| crystal | symmetry | system | measured | theory | remark | result |
|---|---|---|---|---|---|---|
| GdZn2 | P6/mmm | at 3 GPa | - | DFT (PBEsol) | - | unit-cell edge length a 4.407 Å; lattice parameter c 3.352 Å; D_calc 8.483 g/cc; mean distance to the closest neighbouring atom 2.712 Å; mean distance d_avg of the 14 nearest atoms from the Gd site 3.090 Å |
| TaVMoO8 | Cm | -2.25% biaxial strain in the (010) plane | - | DFT (PBEsol) | - | unit-cell edge length a 19.49 Å; lattice constant b 3.787 Å; lattice parameter c 3.819 Å; D_calc 5.372 g/cc; mean distance to the closest neighbouring atom 1.790 Å; smallest first-neighbour distance of tantalum 1.863 Å |
| Sn3Ge2Si | No. 156 | - | - | DFT (PBEsol) | - | unit-cell edge length a 4.270 Å; lattice parameter c 10.66 Å; D_calc 5.222 g/cc; mean distance to the closest neighbouring atom 2.576 Å |
| Ge3C | No. 156 | - | - | DFT (PBEsol) | - | unit-cell edge length a 3.604 Å; lattice parameter c 12.07 Å; D_calc 5.623 g/cc; mean distance to the closest neighbouring atom 2.137 Å; smallest first-neighbour distance of carbon 1.983 Å; distance from C to its farthest first-shell neighbor 2.160 Å |
| GeSi3 | R-3m | - | - | DFT (r2SCAN) | - | unit-cell edge length a 4.894 Å; lattice parameter c 12.77 Å; D_calc 2.950 g/cc; mean distance to the closest neighbouring atom 2.474 Å |
| Pt3Ga3BC | No. 38 | - | - | DFT (PBE) | - | unit-cell edge length a 2.815 Å; lattice constant b 7.258 Å; lattice parameter c 12.10 Å; D_calc 10.98 g/cc; mean distance to the closest neighbouring atom 2.198 Å |
| NbWMo2S8 | No. 25 | (010) plane strained biaxially by -2% | - | r2SCAN+D3(BJ) | - | unit-cell edge length a 3.146 Å; lattice constant b 12.28 Å; lattice parameter c 5.459 Å; D_calc 5.707 g/cc; mean distance to the closest neighbouring atom 2.397 Å; smallest first-neighbour distance of sulfur 2.389 Å |
| HfCrSb2 | P-3m1 | +1% biaxial strain in the (0001) plane | - | DFT (PBEsol) | - | unit-cell edge length a 4.033 Å; lattice parameter c 6.181 Å; D_calc 9.040 g/cc; mean distance to the closest neighbouring atom 2.747 Å; smallest first-neighbour distance of hafnium 2.902 Å; distance from Hf to its farthest first-shell neighbor 3.090 Å |
| ZrVN2 | No. 123 | - | - | DFT (PBEsol) | - | unit-cell edge length a 3.085 Å; lattice parameter c 4.356 Å; D_calc 6.814 g/cc; mean distance to the closest neighbouring atom 2.178 Å |
| ordered Hf0.75Ti0.25O2 | No. 21 | - | - | DFT (r2SCAN) | - | unit-cell edge length a 5.553 Å; lattice constant b 10.29 Å; lattice parameter c 5.559 Å; D_calc 7.440 g/cc; mean distance to the closest neighbouring atom 2.004 Å |
| Fe2OS | No. 187 | pressurized to 10 GPa | - | DFT (PBEsol) | - | unit-cell edge length a 2.914 Å; lattice parameter c 5.317 Å; D_calc 6.784 g/cc; mean distance to the closest neighbouring atom 2.134 Å; mean distance d_avg of the 8 nearest atoms from the Fe site 2.273 Å |
| ScGaAl2N4 | No. 8 | (010) plane strained biaxially by +1.6% | - | DFT (PBE) | - | unit-cell edge length a 12.05 Å; lattice constant b 3.211 Å; lattice parameter c 5.709 Å; D_calc 3.836 g/cc; mean distance to the closest neighbouring atom 1.949 Å; smallest first-neighbour distance of gallium 1.960 Å |
| Hf3VCN3 | No. 107 | - | - | DFT (PBE) | doubtful | unit-cell edge length a 4.487 Å; lattice parameter c 8.993 Å; D_calc 11.75 g/cc; mean distance to the closest neighbouring atom 2.189 Å; smallest first-neighbour distance of vanadium 2.075 Å; distance from V to its farthest first-shell neighbor 2.438 Å |
| ordered AlAs0.5Sb0.5 | No. 115 | - | - | DFT (PBEsol) | - | unit-cell edge length a 4.185 Å; lattice parameter c 5.919 Å; D_calc 4.014 g/cc; mean distance to the closest neighbouring atom 2.533 Å; smallest first-neighbour distance of aluminum 2.501 Å; distance from Al to its farthest first-shell neighbor 2.628 Å |
| ordered Mg0.5Zn0.5Cl2 | No. 12 | (100) plane strained biaxially by +1.6% | - | PBE+D3(BJ) | - | unit-cell edge length a 11.80 Å; lattice constant b 3.647 Å; lattice parameter c 6.310 Å; D_calc 2.877 g/cc; mean distance to the closest neighbouring atom 2.494 Å; smallest first-neighbour distance of chlorine 2.489 Å |
| PbSi5 | C2/m | +1% biaxial strain in the (010) plane | - | DFT (PBEsol) | - | unit-cell edge length a 17.72 Å; lattice constant b 3.966 Å; lattice parameter c 8.082 Å; D_calc 4.176 g/cc; mean distance to the closest neighbouring atom 2.401 Å; smallest first-neighbour distance of lead 2.615 Å |
| BaPbZr2O6 | Amm2 | +1.2% biaxial strain in the (001) plane | - | DFT (PBEsol) | - | unit-cell edge length a 4.208 Å; lattice constant b 8.457 Å; lattice parameter c 8.296 Å; D_calc 7.007 g/cc; mean distance to the closest neighbouring atom 2.187 Å; smallest first-neighbour distance of oxygen 2.018 Å |
| BaSrTi2O6 | Pm | at 1.5 GPa | - | DFT (PBEsol) | - | unit-cell edge length a 3.942 Å; lattice constant b 3.918 Å; lattice parameter c 7.869 Å; D_calc 5.693 g/cc; mean distance to the closest neighbouring atom 2.064 Å; smallest first-neighbour distance of strontium 2.657 Å |
| Mn2CoNi | No. 10 | - | - | DFT (PBEsol) | - | unit-cell edge length a 4.185 Å; lattice constant b 2.423 Å; lattice parameter c 4.249 Å; D_calc 9.286 g/cc; mean distance to the closest neighbouring atom 2.418 Å; lattice angle β of the conventional cell 109.2 deg |
| AuBi3 | No. 225 | - | - | DFT (PBEsol) | - | unit-cell edge length a 7.542 Å; D_calc 12.76 g/cc; mean distance to the closest neighbouring atom 3.266 Å; minimum distance from Au to any other atom 3.266 Å |
| TaRuCo2 | No. 123 | - | - | DFT (PBE) | - | unit-cell edge length a 3.739 Å; lattice parameter c 3.716 Å; D_calc 12.78 g/cc; mean distance to the closest neighbouring atom 2.636 Å |
| W3MoS4Se4 | Cm | +1.6% biaxial strain in the (100) plane | - | PBE+D3(BJ) | - | unit-cell edge length a 25.47 Å; lattice constant b 3.267 Å; lattice parameter c 5.646 Å; D_calc 7.875 g/cc; mean distance to the closest neighbouring atom 2.456 Å; smallest first-neighbour distance of sulfur 2.406 Å |
| SrCrGeO5 | No. 15 | - | - | PBE+U | - | unit-cell edge length a 6.845 Å; lattice constant b 9.149 Å; lattice parameter c 7.160 Å; lattice angle β of the conventional cell 113.5 deg |
| HfWO4 | No. 4 | +1.2% [100] uniaxial strain | - | DFT (r2SCAN) | - | unit-cell edge length a 5.090 Å; lattice constant b 4.977 Å; lattice parameter c 5.303 Å; D_calc 10.79 g/cc; mean distance to the closest neighbouring atom 2.061 Å; smallest first-neighbour distance of tungsten 2.029 Å |
| Gd3AlS4Se2 | No. 36 | - | - | PBE+U | - | unit-cell edge length a 10.96 Å; lattice constant b 13.73 Å; lattice parameter c 6.604 Å |
| BiNiO3 | R3c | -0.8% biaxial strain in the (0001) plane | - | DFT (PBEsol) | - | unit-cell edge length a 5.380 Å; lattice parameter c 13.19 Å; D_calc 9.511 g/cc; mean distance to the closest neighbouring atom 2.013 Å; smallest first-neighbour distance of bismuth 2.365 Å; distance from Bi to its farthest first-shell neighbor 2.385 Å |
| TaVN2 | P-6 | +2% biaxial strain in the (0001) plane | - | DFT (PBE) | - | unit-cell edge length a 5.192 Å; lattice parameter c 5.639 Å; D_calc 9.836 g/cc; mean distance to the closest neighbouring atom 2.020 Å; smallest first-neighbour distance of vanadium 1.952 Å; distance from V to its farthest first-shell neighbor 2.138 Å |
| Sr2TiReO6 | No. 225 | - | - | DFT (PBEsol) | - | unit-cell edge length a 7.815 Å; D_calc 7.032 g/cc; mean distance to the closest neighbouring atom 2.115 Å |
| ordered Zr0.5Ti0.5Si | No. 31 | -4.5% [010] uniaxial strain | - | DFT (r2SCAN) | - | unit-cell edge length a 3.781 Å; lattice constant b 6.451 Å; lattice parameter c 5.213 Å; D_calc 5.100 g/cc; mean distance to the closest neighbouring atom 2.536 Å; smallest first-neighbour distance of titanium 2.564 Å |
| Ga4PAs2Sb | No. 8 | - | - | DFT (PBE) | - | unit-cell edge length a 13.61 Å; lattice constant b 4.106 Å; lattice parameter c 7.114 Å; D_calc 4.934 g/cc; mean distance to the closest neighbouring atom 2.459 Å; lattice angle β of the conventional cell 100.0 deg |
| hexagonal BN | - | (0001) plane strained biaxially by +1.5% | unstrained BN (hexagonal (h-BN), P63/mmc): a = 2.504, c = 6.666 Å; unstrained BN (hexagonal, P63/mmc): density 2.25 g/cm³ (theoretical) | r2SCAN+rVV10 | - | unit-cell edge length a 2.539 Å; lattice parameter c 6.556 Å; D_calc 2.252 g/cc; mean distance to the closest neighbouring atom 1.466 Å; smallest first-neighbour distance of nitrogen 1.466 Å; distance from N to its farthest first-shell neighbor 1.466 Å |
| InGa3AlSb5 | No. 44 | - | - | DFT (PBE) | - | unit-cell edge length a 4.460 Å; lattice constant b 4.461 Å; lattice parameter c 31.48 Å; D_calc 5.089 g/cc; mean distance to the closest neighbouring atom 2.716 Å |